orthorhombic FePd<sub>2</sub>S<sub>2</sub> [Ibam] was studied in PBEsol, where its crystal density equals 8.038 g/cc, its nearest-neighbor distance averaged over all atoms equals 2.233 Å, its a equals 5.633 Å, its unit-cell edge length b equals 9.918 Å, its unit-cell edge length c equals 4.923 Å and its mean interatomic distance between sulfur and its 7 nearest neighbouring atoms equals 2.465 Å. Within HSE06, the (001) orthorhombic KLiO surface [Cmce] (6.4 Å film) is found to have a surface energy of 0.75 J m-2. Within MACE-MPA-0 (machine-learned potential), trigonal V<sub>3</sub>SnSe<sub>8</sub> [P-3m1] (remark: doubtful: it includes the strain energy of another functional's geometry) is found to have an enthalpy of formation of -0.53 eV atom⁻¹. hexagonal Au<sub>3</sub>Ag<sub>3</sub>Ga [P6<sub>3</sub>/m] was studied in HSE06, where its density of states N(E) averaged over approximately E<sub>F</sub> ± 0.4 eV equals 0.234 states/eV per atom. HfCuAl5 [P4/mmm] was studied in r2SCAN+SOC, where its density of states N(E) averaged over approximately E<sub>F</sub> ± 0.4 eV equals 0.400 states/eV per atom. The (100) surface of BaAu2GaGe [P4/nmm] (9.2 Å film) was studied in HSE06, where its calculated band gap equals 0.00 eV. A Sb-for-Se substitution (site 5 of 6) in triclinic Rb<sub>2</sub>ZnP<sub>2</sub>Se<sub>6</sub> [P-1] (1 in 24) was studied in PET-OMat-S (machine-learned potential), where its substitution energy E<sub>sub</sub> equals 1.53 eV. the (11-20) rhombohedral Ca<sub>4</sub>N<sub>2</sub>ClI surface [R-3m] (7.4 Å film) was studied in LDA, where its IP equals 3.12 eV. Within r2SCAN+SOC, a Si-for-C substitution (next to 3 Ta and 3 Ti) in trigonal TiTa<sub>5</sub>Al<sub>2</sub>C<sub>4</sub> [P-3m1] (6.25% Si) is found to have a density of states N(E) averaged over approximately E<sub>F</sub> ± 0.4 eV of 0.244 states/eV per atom. A neutral H interstitial in vacancy-ordered double perovskite Rb2ZrCl6 [Fm-3m] (36-atom cell) was studied in r2SCAN+D3(BJ), where its net spin magnetic moment per cell equals 1 μB and its maximum atom-resolved spin moment equals 0.328 μB. Bi substituting for Ru in Ru2B3 [P63/mmc] (1 in 16) was studied in r2SCAN+SOC, where its density of states N(E) averaged over approximately E<sub>F</sub> ± 0.4 eV equals 0.284 states/eV per atom. Within revM06, monoclinic YScTl<sub>2</sub>Te<sub>4</sub> [P2/m] is found to have a calculated max. energy gap near E<sub>F</sub> of 2.248 eV and a calculated HOMO-LUMO energy gap ΔE<sub>HL</sub> of 2.248 eV. A neutral Ta vacancy in tetragonal ZrTaIr<sub>6</sub> [P4/mmm] (32-atom cell) was studied in r2SCAN, where its average outward relaxation of the first-neighbor shell around the defect equals -0.038 Å and its largest host-atom relaxation distance equals 0.039 Å. Neutral Al on the As site (site 4 of 4) in triclinic Ga<sub>3</sub>Al<sub>2</sub>PAs<sub>4</sub> [P1] (30-atom cell, from the pure elements) was studied in r2SCAN+rVV10 (remark: doubtful: it includes the strain energy of another functional's geometry), where its formation enthalpy equals 2.96 eV. Within LDA, a Co-for-Mn substitution in tetragonal MnGe<sub>2</sub> [I4/mcm] (1 in 8) (remark: doubtful: the result may owe much to the strain of another method's geometry) is found to have a net spin magnetic moment per cell of 11.65 μB and a maximum atom-resolved spin moment of 2.517 μB. orthorhombic Ti<sub>4</sub>Hf<sub>2</sub>Ir<sub>4</sub>Co<sub>2</sub>Al<sub>3</sub>Ga [Fmm2] was studied in HSE06, where its enthalpy of formation equals -0.69 eV atom⁻¹.